Cs3MoO8 (space group I-42m) was studied in DFT-PBEsol, where its net magnetization equals 0.08 μB/atom. FeIrMnGa (space group F-43m) was studied in DFT-r2SCAN, where its net magnetization equals 1.74 μB/atom. Within DFT-HSE06, Cd5CuO6 (space group P31m) is found to have a net magnetization of 0.08 μB/atom. IrZrSr₂O₆ (space group C2/m) was studied in AM05, where its net magnetization equals 0.04 μB/atom.